First-principles data

| Compound | Space group | Functional | Energy of formation [eV/atom] |
|---|---|---|---|
| Ti2HgN2 | #99 | LDA | -1.08 |